Task: estimate the r2SCAN with spin-orbit coupling, by independent particles and with the shift to HSE06's gap, where absorption reaches 1 per μm result for Cd7Zn8SnTe12Se4 in P1 (gap: HSE06, wavelength: 589, thickness: 500) (remark: by direct transitions alone, 0.69 eV above the indirect gap).
Answer: photon energy at which the absorption coefficient reaches 1 μm⁻¹ with spin-orbit coupling 1.60 eV